Computed values

ScHf₂Ni₄Si₄ in Immm
functional: r²SCAN
average interband dielectric loss factor ε″ over the 800–2500 nm band: 24

CrCo5Ir6 in Immm
functional: r²SCAN
mean atoms-in-molecules (AIM) basin volume for Cr: 8.9 Å^3
mean atoms-in-molecules (AIM) basin volume for Co: 9.7 Å^3
mean atoms-in-molecules (AIM) basin volume for Ir: 16.2 Å^3

Sm₇VO₄Se₈ in Pbam
functional: r²SCAN
4p-projected electron count per Se site in the occupied bands: 4.7
occupied Se 4p band center relative to the valence band maximum: -2.54 eV

Y3NiIn3Sn2 in P-62m
functional: r²SCAN
4d-projected local density of states at the Fermi level per eV per yttrium atom: 0.64
3d-projected local density of states at the Fermi level per eV per nickel atom: 0.75
5s-projected local density of states at the Fermi level per eV per indium atom: 0.067
5p-projected local density of states at the Fermi level per eV per indium atom: 0.19
5s-projected local density of states at the Fermi level per eV per tin atom: 0.025
5p-projected local density of states at the Fermi level per eV per tin atom: 0.21

NaTlBeCl₄ in P2₁/m
functional: r2SCAN+rVV10
CBM effective mass: 0.93 m₀

RaGdMn₂O₅ in P4/mmm
functional: r2SCAN+U
volume-specific absorption cross-section σ_abs/V of a small sphere in H₂O (400–700 nm): 2.4 μm²/μm³
volume-specific absorption cross-section σ_abs/V of a small sphere in H₂O (700–1350 nm): 18 μm²/μm³

CdZr₂TeO₈ in Cmmm
functional: r²SCAN
formation energy per atom: -2.4 eV/atom

Hf₃TaRu₂ in P4/mmm
functional: r²SCAN
shear modulus of elasticity: 92.1 GPa
Young's modulus (Y): 236 GPa
Poisson's ratio: 0.28
mass density: 14.2 g/cm^3
bulk modulus: 181 GPa
AU: 0.12

Na3PaU2Te6 in C2/m
functional: r2SCAN+rVV10
mean atoms-in-molecules (AIM) basin volume for Na: 10.0 Å^3
mean atoms-in-molecules (AIM) basin volume for Pa: 24.1 Å^3
mean atoms-in-molecules (AIM) basin volume for U: 24.5 Å^3
mean atoms-in-molecules (AIM) basin volume for Te: 46.6 Å^3

hexagonal gadolinium indate
functional: r²SCAN
mean atoms-in-molecules (AIM) basin volume for Gd: 14.5 Å^3
mean atoms-in-molecules (AIM) basin volume for In: 13.7 Å^3
mean atoms-in-molecules (AIM) basin volume for O: 14.6 Å^3

Ba2PdIn4Ga3 in P-4m2
functional: r²SCAN
electric field gradient Vzz at Ba: -2.66 ×10²¹ V/m²
EFG asymmetry (Ba): 0.63
magnitude of CQ(Ba): 15.2 MHz
highest Ba NQR frequency: 8.07 MHz

CsSrPSe4 in P21/m
functional: r2SCAN+SOC
electronic band gap at the r2SCAN+SOC level: 1.92 eV